optB88-vdW predicts that the (010) surface of InGa4NAs4 in Cm (5.9 Å film) has an IP of 5.36 eV.